Calculated properties

PBE0-D3(BJ)//ωB97X-D3(BJ) run on gas-phase dissociation Cu(nacnac)(NCMe) → Cu(nacnac) + MeCN, NCMe: acetonitrile, nacnac: N,N'-dimethyl-2,4-pentanediiminato (remark: not checked against measurements) finished: BDE(0 K) = 0.98 eV
PBE0-D3(BJ)//ωB97X-D3(BJ) run on gas-phase dissociation Co(CO)2(NO)(NMe3) → Co(CO)2(NO) + NMe3 (remark: not checked against measurements) finished: BDE(0 K) = 1.10 eV
ωB97M-V//ωB97X-D3(BJ) run on the gas-phase dissociation W(CO)4(NMe3) → W(CO)3(NMe3) + CO (remark: not checked against measurements) finished: BDE(0 K) = 1.70 eV
r2SCAN-D4//ωB97X-D3(BJ) run on gas-phase dissociation Sb(OH)(OiPr)2 → Sb(OiPr)2 + OH (remark: not checked against measurements) finished: BDE(0 K) = 3.74 eV
ωB97M-V//ωB97X-D3(BJ) run on the gas-phase dissociation Ni(vtms)(CO)3 → Ni(CO)3 + SiMe3(vinyl), vtms: vinyltrimethylsilane (remark: not checked against measurements) finished: BDE(0 K) = 0.75 eV
CCSD(T)//ωB97X-D3(BJ) run on gas-phase dissociation InMe2(NC4H8) → InMe(NC4H8) + CH3, ligand: pyrrolidino (remark: not checked against measurements) finished: BDE(0 K) = 2.75 eV
CCSD(T)//ωB97X-D3(BJ) run on gas-phase dissociation HNsBu2 → CH3CH2CH(CH3)NHC(CH3)CH2CH3 + H, parent molecule: di-sec-butylamine (remark: not checked against measurements) finished: BDE(0 K) = 3.85 eV
CCSD(T)//ωB97X-D3(BJ) run on gas-phase dissociation HfCpBr2 → HfCpBr + Br (remark: not checked against measurements; a ground state's spin is unsure) finished: BDE(0 K) = 4.56 eV
ωB97M-V//ωB97X-D3(BJ) run on the gas-phase dissociation ScEt2(OH) → ScEt(OH) + C2H5 (remark: not checked against measurements) finished: BDE(0 K) = 2.84 eV
PBE0-D3(BJ)//ωB97X-D3(BJ) run on the gas-phase dissociation Y(vinyl)3 → Y(vinyl)2 + C2H3 (remark: not checked against measurements) finished: BDE(0 K) = 3.36 eV
CCSD(T)//ωB97X-D3(BJ) run on gas-phase dissociation TeMe(NiPr2) → TeMe + NiPr2 (remark: not checked against measurements) finished: BDE(0 K) = 1.72 eV
r2SCAN-D4//ωB97X-D3(BJ) run on gas-phase dissociation YCp2H → YCp2 + H (remark: not checked against measurements) finished: BDE(0 K) = 3.08 eV
CCSD(T)//ωB97X-D3(BJ) run on gas-phase dissociation AlCl3(NMe3) → AlCl3 + NMe3 (remark: not checked against measurements) finished: BDE(0 K) = 1.92 eV
CCSD(T)//ωB97X-D3(BJ) run on the gas-phase dissociation YCl2(NHtBu) → YCl(NHtBu) + Cl (remark: not checked against measurements) finished: BDE(0 K) = 5.38 eV
PBE0-D3(BJ)//ωB97X-D3(BJ) run on gas-phase homolytic dissociation of YCl3(py) into YCl2(py) and an Cl atom, py: pyridine (remark: not checked against measurements) finished: BDE(0 K) = 5.16 eV
B2GP-PLYP-D3(BJ)//ωB97X-D3(BJ) run on gas-phase dissociation BMe2(dmp) → BMe(dmp) + CH3, dmp: 3-dimethylaminopropyl (remark: not checked against measurements) finished: BDE(0 K) = 3.96 eV
r2SCAN-D4//ωB97X-D3(BJ) run on reaction Co(CF3)(CO)3(g) → Co(CF3)(CO)2(g) + CO(g) (remark: not checked against measurements; a ground state's spin is unsure) finished: BDE(0 K) = 1.64 eV
ωB97M-V//ωB97X-D3(BJ) run on gas-phase dissociation Y(OEt)3 → Y(OEt)2 + OEt (remark: not checked against measurements; a structure keeps a stray imaginary mode) finished: BDE(0 K) = 4.72 eV
CCSD(T)//ωB97X-D3(BJ) run on the gas-phase dissociation Mn(NH2)(CO)3 → Mn(NH2)(CO)2 + CO (remark: not checked against measurements; some of this molecule's thresholds have a large triples correction; a ground state's spin is unsure) finished: BDE(0 K) = 1.57 eV
CCSD(T)//ωB97X-D3(BJ) run on the gas-phase dissociation BPhCl2 → BPhCl + Cl (remark: not checked against measurements) finished: BDE(0 K) = 5.21 eV
r2SCAN-D4//ωB97X-D3(BJ) run on gas-phase dissociation InCl2(iPr-amd) → InCl(iPr-amd) + Cl, iPr-amd: N,N'-diisopropylacetamidinato (remark: not checked against measurements) finished: BDE(0 K) = 4.01 eV